When InCa5 (C2/m) is calculated with r2SCAN meta-GGA (remark: doubtful), the density of electronic states g(E) within roughly 0.2 eV on either side of the Fermi level is 0.839 states/eV per atom.
When Ta2Nb7 (C2/m) (at 8 GPa) is calculated with r2SCAN meta-GGA, the density of electronic states g(E) within roughly 0.2 eV on either side of the Fermi level is 1.313 states/eV per atom.
We ran SCAN+rVV10 on Zr2FeCo2 (Immm) and found that its density of electronic states g(E) within roughly 0.2 eV on either side of the Fermi level is 0.875 states/eV per atom, its spin polarization around the Fermi energy is -15.92 % and its max. atomic spin moment m_s is 2.593 Bohr magnetons.
When Ga5N3P2 (R3m) is calculated with DFT (PBEsol), the density of electronic states g(E) within roughly 0.2 eV on either side of the Fermi level is 0.051 states/eV per atom.